Simulation summary

## tetragonal Li₃AgCl₃Br (space group I4mm, No. 107)
DFT (PBEsol) results
calculated electronic band gap: 2.39 eV

## monoclinic Sn₄Se₅S₃ (space group Cm, No. 8), 2D sheet, thickness 1 layer
DFT-LDA results
calculated electronic band gap: 0.75 eV